Simulation summary

formula & space group & system & functional & result \\
\hline
tetragonal CaTaRu2 & #123 & Ru-99 Mossbauer data & DFT (r2SCAN) & δIS (Ru, rel. to Ru metal) -0.12 mm/s; eQV_zz(Ru) 0.21 mm/s; principal component of the electric field gradient at the ruthenium site 2.69 ×10²¹ V/m²; Ru quadrupolar asymmetry parameter ηQ 0.00 \\
tetragonal Sc2Mg8Ag & #123 & - & DFT (r2SCAN) & minimum magnesium–silver bond distance d_min 2.82 Å; Mg–Mg nearest-neighbor distance 3.00 Å; minimum scandium–magnesium bond distance d_min 3.11 Å \\
MgAu10 & C2/m & - & DFT (r2SCAN) & calculated band gap 0.00 eV \\
monoclinic KSeCN & #14 & - & r²SCAN+rVV10 & electron band mass 0.93 mₑ \\
LiBaBiS3 & P21/m & - & r²SCAN+rVV10 & electron effective mass mn* (density of states) 0.96 mₑ; CB effective density of states at 300 K 2.3e+19 cm⁻³; energy separation between the two lowest conduction bands 0.34 eV; mh* 1.4 mₑ; valence band DOS mass 2.5 mₑ; hole effective density of states (Nv) at 300 K 9.8e+19 cm⁻³ \\
tetragonal Pd15GaBi4 & #123 & - & DFT (r2SCAN) & R(450 nm) 65 %; R(550 nm) 66 %; R(633 nm) 67 %; R(650 nm) 67 % \\
triclinic Ag2CuPdBr6 & #1 & - & hybrid DFT (HSE06) & calculated smallest valence-to-conduction band separation at the same k-point 1.44 eV \\
tetragonal GaAl8 & #139 & - & DFT (r2SCAN) & energy width ΔE of the hyperbolic window 0.00 eV; interband ε2 averaged over 800–2500 nm 54 \\